triclinic Co6PdPt3Ni4 [No. 1] by HSE → density of states within about 0.4 eV of the Fermi level 0.287 states/eV per atom, spin polarisation near the Fermi level -26.85 %, largest spin moment on one atom 2.281 μB
rhombohedral Sn3Cu2AgS8 [No. 166] by GGA-PBEsol → density of states within about 0.4 eV of the Fermi level 0.311 states/eV per atom, elastic constant C11 127.7 GPa, elastic constant C12 69.84 GPa, elastic constant C13 27.89 GPa, elastic constant C33 37.90 GPa, elastic constant C44 2.35 GPa
orthorhombic tantalum digermanide [No. 62], in the unit cell of MoGe2 by HSE12 → density of states within about 0.4 eV of the Fermi level 0.332 states/eV per atom
triclinic RuIrNi3Al5 [No. 2], P-1 ordering, 33% unlike pairs by GGA-PBEsol → density of states within about 0.4 eV of the Fermi level 0.542 states/eV per atom, energy relative to the Cm order 1.001 meV/atom
trigonal ordered NbS0.5Se0.5Te [No. 156], in the unit cell of Mo2SSeTe2 by LDA → density of states within about 0.4 eV of the Fermi level 0.907 states/eV per atom
orthorhombic ordered Hf0.125Zr0.125Ti0.75N [No. 69] by OFR2 → density of states within about 0.4 eV of the Fermi level 0.408 states/eV per atom
hexagonal chromium titanium aluminium carbide [No. 194] by HSE → density of states within about 0.4 eV of the Fermi level 0.260 states/eV per atom, spin polarisation near the Fermi level 17.99 %, largest spin moment on one atom 2.142 μB
trigonal HfVSn2S8 [No. 156], ferromagnetically ordered by OFR2 → density of states within about 0.4 eV of the Fermi level 0.268 states/eV per atom, spin polarisation near the Fermi level 81.41 %, largest spin moment on one atom 1.349 μB
orthorhombic PdAgCuS4 [No. 74] by WC (remark: doubtful: the average over energy may be far from the value at the Fermi level itself, and can even change the other way) → density of states within about 0.4 eV of the Fermi level 0.502 states/eV per atom
trigonal Cr4ZrSe8 [No. 164], opposite spins on successive (10-10) layers by GGA-PBEsol → density of states within about 0.4 eV of the Fermi level 0.422 states/eV per atom, largest spin moment on one atom 2.604 μB, energy relative to the ferromagnetic start 14.02 meV per Cr atom
monoclinic In5GaNAs5 [No. 8], at 6 GPa by TM → density of states within about 0.4 eV of the Fermi level 0.102 states/eV per atom
monoclinic Mn2Pd3Ag4Au2 [No. 12], NSP calculation by r²SCAN → density of states within about 0.4 eV of the Fermi level 1.327 states/eV per atom, energy relative to the ferromagnetic start 3354 meV per Mn atom
orthorhombic Ti5Cu6Al [No. 71], biaxially strained by +1.6% in the (010) plane by r²SCAN → density of states within about 0.4 eV of the Fermi level 0.684 states/eV per atom, spin polarisation near the Fermi level 16.17 %, largest spin moment on one atom 0.959 μB, energy relative to the unstrained cell 2.781 meV/atom, mean in-plane stress, positive in tension 1.840 GPa
CaCu4SbAs [Cmmm] by WC → density of states within about 0.4 eV of the Fermi level 0.247 states/eV per atom
orthorhombic LaCoAl4 [No. 63] by GGA-PBEsol → density of states within about 0.4 eV of the Fermi level 0.451 states/eV per atom
monoclinic Cu3Si2GeP6 [No. 5] by GGA-PBEsol → density of states within about 0.4 eV of the Fermi level 0.315 states/eV per atom
orthorhombic B5Al3PSb7 [No. 25], ε_[100] = -2.4%, uniaxial by r²SCAN → density of states within about 0.4 eV of the Fermi level 0.083 states/eV per atom, energy relative to the unstrained cell 5.273 meV/atom, uniaxial stress, positive in tension -3.083 GPa
orthorhombic Hf3NbO8 [No. 65], ε_[010] = +4.5%, uniaxial by HSE → density of states within about 0.4 eV of the Fermi level 0.258 states/eV per atom
triclinic Co3RuNi4Si4 [No. 2] by optB88-vdW → density of states within about 0.4 eV of the Fermi level 0.786 states/eV per atom
orthorhombic MoFeGa [No. 44], uud state by HSE (remark: doubtful: it relaxed to a cell whose proportions differ from the given one's by over 8%) → density of states within about 0.4 eV of the Fermi level 0.375 states/eV per atom, spin polarisation near the Fermi level -6.45 %, largest spin moment on one atom 2.938 μB, energy relative to the parallel start -97.73 meV per Fe atom
Ti4MoWSe2Te10 [Cm], -3% uniaxial strain along [010] by rVV10 → density of states within about 0.4 eV of the Fermi level 0.802 states/eV per atom, energy relative to the unstrained cell 5.109 meV/atom, uniaxial stress, positive in tension -2.116 GPa
rhombohedral Hf3VTe8 [No. 166] by rev-vdW-DF2+SOC (remark: doubtful) → density of states within about 0.4 eV of the Fermi level 0.593 states/eV per atom, largest spin moment on one atom 0.000 μB
triclinic AgAuIn2Te8 [No. 2] by EV93 → density of states within about 0.4 eV of the Fermi level 0.502 states/eV per atom
trigonal ordered Hf0.75Ti0.25Se1.25Te0.75 [No. 156], ε_[1-100] = +1.6%, uniaxial by HSE06+D3(BJ) → density of states within about 0.4 eV of the Fermi level 0.191 states/eV per atom
tetragonal CrRu2Ni9 [No. 123] by GGA-PBEsol → density of states within about 0.4 eV of the Fermi level 1.670 states/eV per atom, spin polarisation near the Fermi level 12.49 %, shear modulus (Hill average) 108.8 GPa, Young's modulus (Hill average) 284.0 GPa, elastic constant C11 333.0 GPa, elastic constant C12 201.3 GPa
trigonal Zr2Ni12Si7 [No. 147] by r²SCAN → density of states within about 0.4 eV of the Fermi level 0.501 states/eV per atom
hexagonal CaCo3CuB [No. 191], biaxially strained by +0.75% in the (0001) plane by r²SCAN → density of states within about 0.4 eV of the Fermi level 0.746 states/eV per atom, spin polarisation near the Fermi level -60.12 %, largest spin moment on one atom 1.089 μB
orthorhombic AgCu2PTe4 [No. 39] by GGA-PBEsol (remark: doubtful: it relaxed to a cell whose proportions differ from the given one's by over 8%) → density of states within about 0.4 eV of the Fermi level 0.456 states/eV per atom, energy relative to the I-42m order 50.29 meV/atom
orthorhombic carbon ditelluride [No. 72], at 6 GPa by r²SCAN+D4 → density of states within about 0.4 eV of the Fermi level 0.380 states/eV per atom
Zr3Hf2TiGe2P [Amm2], Amm2 order with 67% unlike pairs by optPBE-vdW → density of states within about 0.4 eV of the Fermi level 0.470 states/eV per atom
NbHfPt2Te8 [C2/m] by MS1 → density of states within about 0.4 eV of the Fermi level 0.431 states/eV per atom
CrPt3Se8 [C2/m] by PBEsol+SOC → density of states within about 0.4 eV of the Fermi level 0.275 states/eV per atom, largest spin moment on one atom 2.850 μB, largest orbital moment on one atom, in size 0.018 μB